Computed values

monoclinic Au$_{9}$Ag$_{3}$Sr in C2/m; r²SCAN; interband part of Im ε(ω) at a photon energy of 3 eV: 6.9; interband part of Im ε(ω) at a photon energy of 5 eV: 4.9
monoclinic KNi(N$_{2}$HS$_{2}$)(CN)$_{2}$ in P2$_{1}$/c; HSE; calculated direct gap E$_{g}$^dir: 2.46 eV; calculated energy gap including spin-orbit interaction: 2.45 eV